GaNiV in I4mm, (110) facet, 15.1 Å film | r²SCAN+rVV10 | workfunction: 4.56 eV
CoCa2TeO6 in P21/c, (010) facet, 5.6 Å film | r²SCAN+rVV10 | valence band maximum below the vacuum level: 5.59 eV
NbNaRb2OF5 in I4mm, Cl-on-F substitution (4-fold site), 1 in 20 | r²SCAN+D3(BJ) (remark: doubtful: the average over energy may be far from the value at the Fermi level itself, and can even change the other way) | density of states within about 0.4 eV of the Fermi energy: 0.280 states/eV per atom
HgCdMg2Se4 in Cm, (010) facet, 10.7 Å film | HSE | average distance from each atom to its closest neighbor: 2.563 Å | film thickness (nucleus to nucleus): 9.062 Å | minimum distance between any two atoms: 2.497 Å
ordered Ge0.5Si2.5C in P3m1, (11-20) facet, 6.7 Å film | r²SCAN | CBM depth below vacuum: 4.58 eV
AuIrHf4 in P4/mmm | r²SCAN | cell parameter a: 3.240 Å | c-axis lattice parameter: 11.16 Å | ρ: 15.64 g/cm3 | average distance from each atom to its closest neighbor: 2.897 Å | minimum distance between any two atoms: 2.830 Å
Sn2RbKO3 in R-3m | DFT-LDA (remark: doubtful: it includes the strain energy of another functional's geometry) | heat of formation: -1.64 eV/atom
FrRbSb3 in Fmmm, neutral Fr-on-Rb antisite, 30-atom cell, from the pure elements | r²SCAN | energy of formation: 0.08 eV